Calculated properties

1. C6H6NO8PrS [P-1]: r2SCAN+rVV10 enthalpy of formation -1.02 eV per atom
2. As$_{2}$Pd$_{6}$Se [#12]: r2SCAN CIE L* 79, CIELAB red-green coordinate a* 1, yellowness (b*) 4, CIELAB chroma 4
3. ZnAs$_{2}$O$_{4}$ (zinc metaarsenite) [#135]: r2SCAN bulk-to-shear modulus ratio 2.38, v$_{l}$ 4.44 km s⁻¹, transverse elastic wave velocity v$_{t}$ 2.30 km s⁻¹, v$_{m}$ 2.58 km s⁻¹, Debye temperature θ$_{D}$ 316 K, minimal lattice thermal conductivity (k$_{min}$) 0.86 W m-1 K-1
4. InSn(BF4)F2 [C2]: r2SCAN+rVV10 principal EFG component V$_{zz}$ at the B site -0.30 ×10²¹ V/m², η$_{Q}$(B) 0.75, magnitude of C$_{Q}$(B) 0.298 MHz, highest B NQR frequency 0.162 MHz
5. Ir$_{2}$VW [#65]: r2SCAN ħω_p (intraband, unscreened) 6.92 eV, smallest eigenvalue of the unscreened plasma frequency tensor 6.50 eV, fraction of incident sunlight absorbed by an opaque specimen 37 %, luminous transmittance of a 10 nm thick film 12 %, width of the photon-energy range with hyperbolic dispersion 0.00 eV, avg. Im ε$_{inter}$ for λ from 800 to 2500 nm 22
6. AgCo$_{4}$Nb [#216]: r2SCAN plasma frequency ω$_{p}$ 3.35 eV, RMS Fermi velocity 2.37 ×10⁵ m/s, ρλ 11.3 ×10⁻¹⁶ Ω m², transport spin polarization P$_{t}$ -8 %
7. Hf3Zn3N [Fd-3m]: r2SCAN principal EFG component V$_{zz}$ at the Hf site -15.3 ×10²¹ V/m², η$_{Q}$(Hf) 0.35, magnitude of C$_{Q}$(Hf) 1244 MHz, highest Hf NQR frequency 263 MHz, principal EFG component V$_{zz}$ at the N site -0.67 ×10²¹ V/m², η$_{Q}$(N) 0.00
8. Ga(NO2)(NO3)4 [I-4]: r2SCAN+rVV10 mean atoms-in-molecules (AIM) basin volume for Ga 8.2 Å3, mean atoms-in-molecules (AIM) basin volume for N 5.7 Å3, mean atoms-in-molecules (AIM) basin volume for O 14.5 Å3
9. Rb$_{6}$S$_{25}$Ta$_{4}$ [#15]: r2SCAN+rVV10 shifted to the HSE06 gap long-wavelength refractive index 2.26, electronic part of the relative permittivity (ε$_{el}$) 5.10, optical constant n at 589 nm 2.40, long-wavelength Δn 0.122, birefringence at 589 nm 0.157, energy at which direct absorption first reaches 1 per micrometre 2.73 eV
10. Na$_{3}$PaSe$_{6}$Sr$_{2}$ [#12]: r2SCAN+rVV10 volume per atom 27.4 A^3/atom
11. Au$_{2}$GaLaMg [#119]: r2SCAN enthalpy of formation -0.72 eV per atom
12. C$_{9}$H$_{10}$NO$_{9}$Tb [#2]: r2SCAN+rVV10 shifted to the HSE06 gap (remark: 4f levels left out) energy at which direct absorption first reaches 1 per micrometre 3.77 eV, calculated absorption threshold measured from the band-gap energy 0.02 eV, energy at which direct absorption first reaches 10 per micrometre 3.78 eV, direct absorption coefficient at 589 nm 0.00 per μm, ideal PCE at 0.5 μm absorber thickness (direct transitions only) 0.4 %